Computed values

HSE06 ΔSCF on r2SCAN+rVV10 geometries run on a-Al2O3 with OH coverage of 7.2 nm⁻², Ga atom (bonded to 3 C, and to O of the surface) of intact adsorbed GaMe3, coverage 0.90 per nm² (remark: its lab check passed, but had no case like this; one small patch, and a learned potential made the glass; the surface is metastable, as it has a lower form; its calibration, in a metal, may not carry over; a bond of the surface opens) finished: binding energy E_b of the gallium 2p3/2 level with respect to the vacuum level of the surface without adsorbates (calibrated to one measured line) = 1120.95 eV
LC-ωPBE-D3(BJ)/SMD//B3LYP-D4 run on aqueous Si–N hydrolysis of the Si(NH2)2F-NHSiH3 cluster model of SiN_x with water as the attacking species, no further explicit waters, etchant at 1 mol/L, associative path (remark: this method missed its lab check) finished: Gibbs free energy of the product complex relative to the separated reactants at 25 °C = -20.1 kJ/mol
r2SCAN+rVV10 run on free-standing (111) slab of polar orthorhombic (Pca21) Hf0.5Zr0.5O2 with 5 cation layers, polar axis c, Hf and Zr in alternate planes, at +3% biaxial strain, with 1 × (OH⁻ added on the positive face and H⁺ added on the negative face) per 48 Å² cell (remark: not checked against measurements) finished: ratio of mid-film to bulk polar displacement along the bulk polar direction = 112 %, modulus of the in-plane polar displacement u_IP (cations relative to anions, slab centre) = 0.224 angstrom, mid-slab polar offset of cations from anions in the direction of the positive surface = 0.158 angstrom
r2SCAN+rVV10 run on cluster of 2 Bi atoms on Ru(0001) precovered with 0.25 ML of O at hcp sites in a (2×2) pattern, unreacted with the surface (remark: this method missed its lab check; the slab's magnetism may be an artefact) finished: energy of the heaped or upright form less the flat-lying form = 3.07 eV